compound & system & method & remark & result \\
\hline
amorphous SiO2 surface with an OH density of 4.1 nm⁻² & H2O adsorbed on a full inhibitor layer of butanoic acid (bound by nPrCOOH + OH* → C4H7O2* + H2O; 3.4 per nm²), simulation cell cross-section 1.45 nm² & transition-state theory on r2SCAN+rVV10 & this method missed its lab check on layers' densities and losses; one patch of a glass that a learned potential made; the slab has a lower form & Arrhenius activation energy of molecular desorption (250 °C) 0.46 eV; log10 of the prefactor of molecular desorption in s⁻¹ (250 °C) 16.1; log10 of the rate constant of molecular desorption in s⁻¹ (150 °C) 10.6; log10 of the rate constant of molecular desorption in s⁻¹ (250 °C) 11.7; log10 of the rate constant of molecular desorption in s⁻¹ (350 °C) 12.3; log10 of the rate constant of molecular desorption in s⁻¹ (450 °C) 12.8 \\
amorphous HfO2 surface with an OH density of 6.7 nm⁻² & acetone adsorbed, simulation cell cross-section 1.19 nm² & transition-state theory on ωB97M-V//r2SCAN+rVV10 & not checked against measurements; one patch of a glass that a learned potential made & Arrhenius activation energy of molecular desorption (250 °C) 1.00 eV; log10 of the rate constant of molecular desorption in s⁻¹ (150 °C) 5.3; log10 of the rate constant of molecular desorption in s⁻¹ (250 °C) 7.6; log10 of the rate constant of molecular desorption in s⁻¹ (350 °C) 9.1; log10 of the rate constant of molecular desorption in s⁻¹ (450 °C) 10.2 \\
clean Ru(0001) & bis(cyclopentadienyl)dimethylhafnium adsorbed on a full inhibitor layer of aniline (bound by aniline → C6H6N* + ½ H2; 1.9 per nm²), less one molecule per cell,, simulation cell cross-section 1.57 nm² & transition-state theory on r2SCAN+rVV10 & not checked against measurements; with estimated vibrations & Arrhenius activation energy of molecular desorption (250 °C) 1.82 eV; log10 of the prefactor of molecular desorption in s⁻¹ (250 °C) 20.3; log10 of the rate constant of molecular desorption in s⁻¹ (150 °C) -1.3; log10 of the rate constant of molecular desorption in s⁻¹ (250 °C) 2.8; log10 of the rate constant of molecular desorption in s⁻¹ (350 °C) 5.6 \\
TiN(111) with a complete layer of O on the next layer's N sites and H on every third O, carrying the product of O-H* + MoF6 → O-MoF5* + HF & H2 adsorbed, simulation cell cross-section 0.93 nm² & transition-state theory on optB88-vdW//r2SCAN+rVV10 & not checked against measurements & Arrhenius activation energy of molecular desorption (250 °C) 0.04 eV; log10 of the rate constant of molecular desorption in s⁻¹ (150 °C) 12.0; log10 of the rate constant of molecular desorption in s⁻¹ (250 °C) 12.1; log10 of the rate constant of molecular desorption in s⁻¹ (350 °C) 12.1; log10 of the rate constant of molecular desorption in s⁻¹ (450 °C) 12.2 \\